Calculated properties

With BEEF-vdW, we obtain for InAl3P4 (P-43m) (on the lattice of InAl3As4) a calculated electronic band gap of 1.50 eV.

Calculations on NBrCl (P-1) (+2.4% biaxial strain in the (100) plane, other dimensions held) with GLLB-SC yield a calculated electronic band gap of 3.44 eV.